melt-quenched amorphous InGaZnO₄ (quench rate 270 K/ps), In atom (bonded to 6 O; 2.68 Å from the defect) at an O vacancy holding one H (charge +1; as H on metal; the missing O was bonded to 2 In and 2 Zn; nearest metals Zn at 1.8 Å, Zn at 1.8 Å, In at 2.6 Å, In at 2.7 Å and Ga at 2.8 Å) | HSE06 on r²SCAN geometries (remark: such values missed their lab check, which had only other elements; a learned potential made the glass) | quadrupole coupling C_Q of ¹¹⁵In 346 MHz